Simulation summary

- ordered Rb0.2K0.8F (space group C2/m), (010) surface, 7.6 Å thick: DFT (r2SCAN) ionization potential 5.9 eV
- ordered Cd0.2Hg0.8Se0.4Te0.6 (space group R3m), (11-20) surface, 6.8 Å thick: HSE12s ionization potential 5.6 eV
- GeTe (space group P4/m), (001) surface, 9.9 Å film: DFT (r2SCAN) ionization potential 5.2 eV
- ordered In0.5Al0.5S (space group Ima2), (010) surface, 4.5 Å thick: hybrid DFT (HSE06) ionization potential 5.8 eV
- RbY2TlS4 (space group P-6m2), (11-20) surface, 4.0 Å thick: DFT (r2SCAN) ionization potential 5.5 eV
- ordered Mg0.5Cd0.5Te (space group C2/m), (010) surface, 4.2 Å thick: r²SCAN+D4+SOC ionization potential 5.1 eV
- RbKSe5 (space group Cm), (010) surface, 8.4 Å thick: DFT (LDA) ionization potential 4.4 eV
- LaYO2Te (space group I4mm), (100) surface, 8.0 Å thick: DFT (r2SCAN) ionization potential 2.9 eV
- TiS2 (space group P6_3mc), ultrathin sheet, N = 5 layers: r²SCAN+D3(BJ) (remark: doubtful) ionization potential 6.1 eV
- CdGa2SnO6 (space group C2/c), (001) surface, 11.1 Å film: DFT (PBEsol) ionization potential 6.2 eV
- BiSb3SeTe5, ultrathin sheet: PBEsol+D3 (remark: doubtful) ionization potential 5.1 eV
- CaZrO3, (010) film, about 10 Å thick (on the ordered crystal's own axes), with Zn for the outermost Ca: hybrid DFT (HSE06) ionization potential 7.0 eV
- CdInSbSe, (11-20) film, about 9 Å thick (on the ordered crystal's own axes), with P for the outermost Sb: HISS+SOC ionization potential 5.9 eV
- AcAt3 (space group P6_3/m), (0001) surface, 12.3 Å thick: SCAN+rVV10 ionization potential 5.8 eV
- TlSbO4 (space group Cmmm), (010) surface, 10.8 Å film: WC ionization potential 7.3 eV
- UCu2As2 (space group P-3m1), (11-20) surface, 4.0 Å thick: HSE12s ionization potential 4.1 eV
- LaS2 (space group Pnma), (100) surface, 4.0 Å thick: DFT (PBEsol) ionization potential 6.0 eV
- ScSbSe3 (space group R3m), ultrathin sheet, layer count 1: DFT (LDA) (remark: doubtful) ionization potential 6.4 eV
- ordered In0.25Al0.75P0.25As0.75 (space group R3m), (11-20) surface, 10.1 Å thick: DFT (PBEsol) ionization potential 5.3 eV
- AcLaS4 (space group Cm), (010) surface, 5.2 Å film: SCAN ionization potential 5.2 eV
- RbNbCl6 (space group R-3), (11-20) surface, 14.1 Å thick: DFT (LDA) ionization potential 7.6 eV
- ZrO2 (space group C2/m), (001) surface, 13.0 Å film: DFT (PBEsol) ionization potential 8.0 eV
- CaAg2GeF8 (space group Cmmm), (010) surface, 11.4 Å thick: MS-B86bl ionization potential 6.1 eV
- InGa2P2Sb (space group Imm2), (010) surface, 8.2 Å film: DFT (LDA) ionization potential 4.5 eV
- SrSnS2 (space group Pmn2_1), (100) surface, 8.3 Å thick: HISS ionization potential 5.0 eV
- ordered GaP0.75Sb0.25 (space group Cm), (010) surface, 4.0 Å thick: AM05 ionization potential 5.2 eV
- ordered PbS0.5Se0.5 (space group I4_1/amd), (101) surface, 10.7 Å thick: DFT (r2SCAN) ionization potential 4.7 eV
- SrMnTeO6 (space group P312), (11-20) surface, 10.2 Å thick: DFT (PBEsol) ionization potential 5.6 eV
- LaNiO6I (space group P312), (11-20) surface, 5.2 Å thick: r²SCAN+rVV10 ionization potential 6.2 eV
- SrYAuSe3, (010)-oriented film, ~8 Å thick, indexed on the ordered crystal's axes, outermost Se replaced by S: HISS+SOC ionization potential 6.3 eV
- Ca2MoO5 (space group C2), (100) surface, 4.3 Å thick: DFT (LDA) ionization potential 5.1 eV
- MgGaNO (space group Pca2_1), (100) surface, 14.0 Å thick: HISS ionization potential 6.1 eV